DFT results

Compound; Space group; Case; Method; Remark; Result
OH-terminated a-MoO3 (4.1 OH/nm²) as a model for molybdenum native oxide; -; tricarbonyl(1,3-cyclohexadiene)ruthenium adsorbed, simulation cell cross-section 1.46 nm²; r2SCAN+rVV10; "an electron probably moves on adsorption; one patch of a glass that a learned potential made"; "shortest distance from the molecule's O to the surface's H 2.15 Å; net Bader charge of the adsorbed molecule 0.12 e"
aqueous cleavage of the Si-Si bond of SiH(OSiH3)2-SiH3 (a cluster model of silicon's native oxide) by F⁻; -; associative pathway, 3 additional explicit waters, etchant concentration 1 mol/L; DLPNO-CCSD(T)/CBS//B3LYP-D4 plus ωB97M-V/SMD solvation; this method missed its lab check; "Gibbs energy of the reactant complex relative to the separated reactants (25 °C) 39.4 kJ/mol; Gibbs energy of the first transition state relative to the separated reactants (Si-F forms, 25 °C) 50.1 kJ/mol; Gibbs energy of the first intermediate relative to the separated reactants (adduct, 25 °C) 30.4 kJ/mol; Gibbs energy of the second intermediate relative to the separated reactants (with the bond broken and a new group on the center, 25 °C) 45.8 kJ/mol; Gibbs energy of the third transition state relative to the separated reactants (Si-O forms, 25 °C) 63.1 kJ/mol; Gibbs energy of the third intermediate relative to the separated reactants (with the bond broken and a new group on the center, 25 °C) 61.3 kJ/mol"
α-quartz SiO2; P3221; Al on Si's site next to N on O's site, charge 0, spin 1, about C1 symmetry, nucleus: O with 1 Si at 1.58 Å and 1 Al at 1.70 Å, 2.78 Å from the atom with the most spin; DD-PBE0 on HSE06 geometries; -; "isotropic ¹⁷O hyperfine coupling a -3.29 MHz; axial ¹⁷O hyperfine coupling b (A∥ = a + 2b) -1.46 MHz; quadrupole coupling eQVzz/h of ¹⁷O -3.56 MHz; net spin on the atom (in its Voronoi cell) 0.014 electrons"
the reaction CH2CH* → CH2C* + H* on Ir(211); -; -; r2SCAN+rVV10//rev-vdW-DF2; the same calculation in rev-vdW-DF2 missed its lab check; activation barrier from the adsorbed reactant 0.52 eV
AlN (aluminum nitride); P63mc; ordered alloy formed by replacing 1 out of every 8 N atoms with P, WZ structure, P3m1 Al8N7P cell, charge state q = 0, tension ∥ [0001], other σ_ij = 0; DFT-r2SCAN; "not checked against measurements; earlier instabilities weren't tested"; "ideal tensile strength (first peak of the true stress) 30.0 GPa; engineering tensile strain at the peak stress 11.9 %; change in the ideal tensile strength from the pure host's -29.7 %"
tetragonal ZrO2:Sn (P42/nmc, Sn at 12.5% of cations); -; zero stress, one Zr28Sn4O64 special quasirandom structure (SQS); DFT (LDA); not checked against measurements; mean optical permittivity 5.50
the reaction CH3NH2* → CH3NH* + H* on Ru(10-15); -; -; rev-vdW-DF2; this method missed its lab check; "activation barrier from the adsorbed reactant 0.85 eV; energy of the transition state relative to the gas-phase reactant -0.71 eV"
ordered Hf0.5Zr0.5O2; Pc; substitutional tungsten impurity at the hafnium site, spin-polarized, total moment 1 μB at charge state -5 and 0 μB at charge state -6; DFT-r2SCAN; "one charge is never the lowest (negative U); the same atoms are lower as another defect; an unsure charge correction; one charge would lose its carrier to a band"; "mass-weighted displacement ΔQ between the charge states (-5/-6) 6.45 amu^½ Å; largest displacement of an atom between the charge states (-5/-6) 0.50 Å"